{"compound": "Zr2Se (010)", "space_group": "#58", "system": "Zr termination above ZrSe", "method": "r²SCAN", "tensile surface stress averaged over directions [N/m]": 0.9}